Simulation summary

According to HISS, Hf3N4Ti in #65 has a density of states N(E) averaged over approximately EF ± 0.2 eV of 0.260 states/eV per atom.